Computed values

Q: What does band alignment in G0W0 (on r2SCAN's bands) give for the N4 Si2 Ti1 (0001) surface in P-3m1?
A: The ionisation energy by G0W0 at the most stable face is 6.80 eV and the electron affinity by G0W0 is 5.11 eV.

Task: estimate the band alignment in G0W0 (on r2SCAN's bands) result for the boron nitride (010) surface in Fmm2.
Answer: ionisation energy by G0W0 at the most stable face 7.08 eV and electron affinity by G0W0 1.50 eV
When BN (cubic, F-43m) is measured, the electron affinity is -0.3 eV.

Q: What does band alignment in G0W0 (on r2SCAN's bands) give for the Ba2 O7 Ra2 (20-1) surface in P2/m?
A: The ionisation energy by G0W0 at the most stable face is 5.31 eV and the electron affinity by G0W0 is 0.99 eV.

Q: What does band alignment in G0W0 (on r2SCAN's bands) give for the O6 Pb1 Sn1 Ti1 (11-1) surface in P-1 (remark: about 0.7 eV more on a face of like energy)?
A: The ionisation energy by G0W0 at the most stable face is 8.42 eV and the electron affinity by G0W0 is 5.35 eV.

Q: What does band alignment in G0W0 (on r2SCAN's bands) give for the (010) surface of Ba2(PO4)Br in Pbcm?
A: The ionisation energy by G0W0 at the most stable face is 8.07 eV and the electron affinity by G0W0 at the most stable face is 0.94 eV.

Q: What does band alignment in G0W0 (on r2SCAN's bands) give for the (0001) surface of Si4C4F in P-3m1?
A: The ionisation energy by G0W0 at the most stable face is 8.28 eV and the electron affinity by G0W0 is 6.04 eV.

Q: What does band alignment in G0W0 (on r2SCAN's bands) give for the Al1 Cl1 O4 Y2 (100) surface in Pbcm?
A: The ionisation energy by G0W0 at the most stable face is 8.47 eV and the electron affinity by G0W0 at the most stable face is 1.48 eV.

Task: estimate the band alignment in G0W0 (on r2SCAN's bands) result for the C1 Ca2 F2 N2 (0001) surface in P-3m1.
Answer: ionisation energy by G0W0 at the most stable face 7.42 eV and electron affinity by G0W0 at the most stable face 0.62 eV

Task: estimate the band alignment in G0W0 (on r2SCAN's bands) result for the (01-12) surface of Ba3W2O9 in R-3c.
Answer: ionisation energy by G0W0 at the most stable face 7.52 eV and electron affinity by G0W0 1.88 eV

Q: What does band alignment in G0W0 (on r2SCAN's bands) give for the Be1 Cs2 I4 (10-1) surface in P21/m (remark: edges about 0.8 eV deeper on a face of like energy)?
A: The ionisation energy by G0W0 at the most stable face is 6.89 eV and the electron affinity by G0W0 at the most stable face is 0.66 eV.

Task: estimate the G₀W₀@r2SCAN, with the vacuum from r2SCAN result for the Be1 Ge1 N2 (010) surface in Pna21.
Answer: ionisation energy by G0W0 at the most stable face 7.57 eV and electron affinity by G0W0 at the most stable face 2.05 eV

Task: estimate the band alignment in G0W0 (on r2SCAN's bands) result for the (001) surface of Cd7S6Cl2 in P-4m2.
Answer: ionisation energy by G0W0 at the most stable face 8.16 eV and electron affinity by G0W0 5.50 eV

Q: What does band alignment in G0W0 (on r2SCAN's bands) give for the (01-12) surface of CaCN2 in R-3m?
A: The ionisation energy by G0W0 at the most stable face is 6.39 eV and the electron affinity by G0W0 at the most stable face is 0.42 eV.

Q: What does band alignment in G0W0 (on r2SCAN's bands) give for the Bi1 O4 Sc1 (11-2) surface in P-1 (remark: about 1.2 eV less on a face of like energy)?
A: The ionisation energy by G0W0 at the most stable face is 8.73 eV and the electron affinity by G0W0 is 6.44 eV.

Task: estimate the band alignment in G0W0 (on r2SCAN's bands) result for the Al1 Ga2 S2 Se2 (010) surface in Pnnm.
Answer: ionisation energy by G0W0 at the most stable face 7.46 eV and electron affinity by G0W0 4.50 eV

Task: estimate the band alignment in G0W0 (on r2SCAN's bands) result for the (11-1) surface of Ba2SrBeO4 in P21/m (remark: about 1.3 eV more on a face of like energy; the crystal distorts in a learned potential).
Answer: ionisation energy by G0W0 at the most stable face 3.74 eV and electron affinity by G0W0 -0.50 eV

Q: What does band alignment in G0W0 (on r2SCAN's bands) give for the beta-NaFeO2-type magnesium silicon nitride (100) surface?
A: The ionisation energy by G0W0 at the most stable face is 7.05 eV and the electron affinity by G0W0 at the most stable face is 0.73 eV.

Q: What does band alignment in G0W0 (on r2SCAN's bands) give for the K1 Li1 O1 (100) surface in Cmce?
A: The ionisation energy by G0W0 at the most stable face is 3.47 eV and the electron affinity by G0W0 is -1.87 eV.

Q: What does band alignment in G0W0 (on r2SCAN's bands) give for the Ca1 O5 Si2 (100) surface in Pnma?
A: The ionisation energy by G0W0 at the most stable face is 8.16 eV and the electron affinity by G0W0 at the most stable face is 0.19 eV.

Task: estimate the band alignment in G0W0 (on r2SCAN's bands) result for the N2 Ra1 Si1 (010) surface in Cmce.
Answer: ionisation energy by G0W0 at the most stable face 2.58 eV and electron affinity by G0W0 -1.69 eV

Task: estimate the G₀W₀@r2SCAN, with the vacuum from r2SCAN result for the Al1 Ge1 Mg1 N3 (010) surface in Cc.
Answer: ionisation energy by G0W0 at the most stable face 7.01 eV and electron affinity by G0W0 at the most stable face 1.89 eV

Q: What does band alignment in G0W0 (on r2SCAN's bands) give for the CsCl-type potassium iodide (110) surface (remark: about 0.4 eV more on a face of like energy)?
A: The ionisation energy by G0W0 at the most stable face is 6.98 eV and the electron affinity by G0W0 at the most stable face is 1.24 eV.
Experiment gives KI (Fm-3m) an ionisation energy of 7 eV (approximate intrinsic photoelectric threshold, photoemission threshold) and an electron affinity of 1.1 eV.

Q: What does band alignment in G0W0 (on r2SCAN's bands) give for the (001) surface of Li2CaSiO4 in I-42m?
A: The ionisation energy by G0W0 at the most stable face is 6.99 eV and the electron affinity by G0W0 at the most stable face is -1.70 eV.

Q: What does band alignment in G0W0 (on r2SCAN's bands) give for the aluminium metaborate (201) surface in C2/m (remark: the crystal distorts in a learned potential)?
A: The ionisation energy by G0W0 at the most stable face is 9.99 eV and the electron affinity by G0W0 at the most stable face is 1.13 eV.